DFT results

LaSc<sub>2</sub>In<sub>3</sub>Te<sub>6</sub> (space group Cm, #8) / PET-OMat-S (machine-learned potential) / bulk modulus 28 GPa
TaNbNi (space group Cmmm, #65) / r²SCAN / mean distance from Nb to its 12 nearest neighbours 2.842 Å
RbAgGe<sub>2</sub> (space group P4/mmm, #123) / r²SCAN / volume 48.4 Å³ per atom
Ag<sub>2</sub>MgHgF<sub>6</sub> (space group R3, #146), at the lattice parameters of Na<sub>2</sub>MgHgF<sub>6</sub> / GW (G₀W₀@PBEsol) / calculated band gap 3.56 eV
CdMgTe<sub>2</sub> (space group P4/mmm, #123) / PBEsol (remark: without LO-TO splitting) / highest zone-center phonon frequency 157 cm⁻¹
Rb<sub>2</sub>AgSb (space group Cmcm, #63) / r2SCAN+D4 / mean electron effective mass 0.51 electron masses
MgNiO<sub>2</sub> (space group Pmmm, #47) / optB88-vdW / net magnetic moment 0.00 μB per atom
L10 FePt (space group P4/mmm), +3% uniaxial strain along [100], other dimensions held / r²SCAN / lowest optical phonon at the zone centre (negative if imaginary) 150.2 cm⁻¹
Hf<sub>2</sub>CN<sub>4</sub> (space group P-3m1, #164), +2% axial strain along [0001] at fixed cross-section / HSE06 / calculated smallest direct gap 3.887 eV / energy relative to the unstrained cell 5.010 meV/atom / uniaxial stress, positive in tension 6.883 GPa
L10 AuCu (space group P4/mmm, #123), +2% axial strain along [100] at fixed cross-section / HSE06 / calculated band gap 0.00 eV
Sr3CaSe8 (space group P2), +0.8% uniaxial strain along [001] / PBEsol / energy relative to the unstrained cell 0.135 meV/atom / uniaxial stress, positive in tension 0.198 GPa
CuGeF6 (space group P-1) / r²SCAN / volume 11.7 Å³ per atom
Zr<sub>5</sub>Hg (space group P4/mmm, #123) / HSE06 (remark: without LO-TO splitting) / highest zone-center phonon frequency 190 cm⁻¹
ScGeSbTe<sub>4</sub> (space group R3m, #160) / rVV10 / volume 31.4 Å³ per atom
Na2SnZrSe4 (space group P2/m) / PET-OMAD-S (machine-learned potential) / shear modulus (Hill average) 25.50 GPa / Young's modulus (Hill average) 62.56 GPa / Poisson's ratio (Hill average) 0.227 / longitudinal speed of sound in a polycrystal 3.848 km/s / transverse speed of sound in a polycrystal 2.287 km/s / elastic Debye temperature 260.1 K
wurtzite-derived Mg<sub>2</sub>PN<sub>3</sub>, (100) in-plane biaxial strain of +2%, no out-of-plane cell relaxation / DD-r2SCANH / calculated smallest direct gap 6.656 eV
RbRhTe<sub>2</sub> (space group R3m, #160) / PET-MAD-S 1.6+D3(BJ) (machine-learned potential) / formation energy -0.74 eV per atom
InAl<sub>2</sub>N<sub>3</sub> (space group I-4m2, #119), at 10 GPa / AM05 / calculated smallest direct gap 2.152 eV
MnCo<sub>3</sub>Ga<sub>4</sub> (space group P4/mmm, #123) / r²SCAN (remark: doubtful) / lattice constant a 2.851 Å / lattice constant c 12.02 Å / density 8.680 g/cm³ / mean distance to the nearest neighbour 2.492 Å
PtCuAl2 (space group P-6m2) / HSE06 / elastic constant C33 263.2 GPa / elastic constant C44 63.10 GPa / Poisson's ratio (Hill average) 0.332 / longitudinal speed of sound in a polycrystal 4.775 km/s / transverse speed of sound in a polycrystal 2.393 km/s / elastic Debye temperature 327.7 K
AlHI (space group Immm, #71) / RPA@r2SCAN (remark: doubtful: it includes the strain energy of another functional's geometry) / formation energy -0.07 eV per atom
MnTiF<sub>6</sub> (space group Fm-3m, #225), +2% uniaxial strain parallel to [111] / HSE06 / lattice constant a 7.964 Å / density 2.852 g/cm³ / mean distance to the nearest neighbour 1.897 Å / shortest distance from Ti to its first shell of neighbours 1.866 Å / longest distance from Ti to its first shell of neighbours 1.866 Å / mean transverse strain -0.815 % [expt.: unstrained MnTiF6 (VF3 type, R-3c): density 3.09 g/cm³ (powder, X-ray density)]
InAlSn<sub>2</sub> (space group P4/mmm, #123) / r²SCAN (remark: without LO-TO splitting) / highest zone-center phonon frequency 194 cm⁻¹
VCdBr4 (space group C2/m) / rVV10 / net magnetic moment 0.50 μB per atom
Cd6MgTe7 (space group R3m) / SOGGA11 / formation energy -0.60 eV per atom
AlNbO<sub>4</sub> (space group F-43m, #216) / r²SCAN (remark: without LO-TO splitting) / highest zone-center phonon frequency 1043 cm⁻¹
ScHfAu<sub>2</sub> (space group Fm-3m, #225) / HISS+SOC / calculated band gap 0.00 eV
KTlI<sub>2</sub> (space group R3m, #160), at the lattice parameters of RbTlI<sub>2</sub> / PBEsol / lowest optical phonon at the zone centre (negative if imaginary) 36.54 cm⁻¹ / mean electronic relative permittivity 3.971 / long-wavelength refractive index (mean over directions) 1.993 / birefringence (extraordinary less ordinary index) -0.028
CaRh<sub>3</sub>SiGe (space group P-6m2, #187) / PBEsol / lowest optical phonon at the zone centre (negative if imaginary) 82.91 cm⁻¹
SnGe3Si6 (space group R3m) / r2SCAN0 / volume 21.9 Å³ per atom
PbSi<sub>3</sub>CGe<sub>3</sub> (space group Pmm2, #25) / HISS+SOC (remark: doubtful) / calculated band gap 0.78 eV
Zr<sub>3</sub>Zn (space group Pm-3m, #221) / PBEsol / resistivity at 300 K 39.3 μΩ cm